DFT results

[MACE-MPA-0 (machine-learned potential)] MnZnB (Cmmm): volume = 11.2 Å³ per atom